Calculated properties

- clean TiC(100), ordered monolayer of the thiol C10H5F17S (R-SH → RS* + ½ H2, R = 1H,1H,2H,2H-perfluorodecyl), 3.57 molecules/nm², 2 per cell: rev-vdW-DF2 (remark: this kind of calculation missed its lab check; such tilts were far too large) average tilt of the tails away from the perpendicular to the surface 23 deg
- Si(111), with one OH on each top Si atom, ordered monolayer of the aminosilane C10H17NSi (O-H* + R-SiMe2(NMe2) → O-SiMe2R* + HNMe2, R = phenyl), 3.13 molecules per nm², 2 per cell: rev-vdW-DF2 (remark: this kind of calculation missed its lab check; such tilts were far too large; includes a rearrangement of the surface) average tilt of the tails away from the perpendicular to the surface 35.5 deg
- clean wurtzite ZnO(10-10) slab, ordered monolayer of the phosphonic acid C11H25O3P (R-PO(OH)2 → RPO3H* + H*, R = undecyl, H* on a surface anion), 3.98 molecules/nm², 2 per cell: rev-vdW-DF2 (remark: this kind of calculation missed its lab check; such tilts were far too large; a proton has passed between the heads, so the equation gives their average form) average tilt of the tails away from the perpendicular to the surface 45.5 deg
- clean iridium (111) surface, ordered monolayer of the alcohol C4H10O (R-OH → RO* + ½ H2, R = butyl), 4.49 molecules/nm², 2 per cell: rev-vdW-DF2 (remark: this kind of calculation missed its lab check; such tilts were far too large) average tilt of the tails away from the perpendicular to the surface 42 deg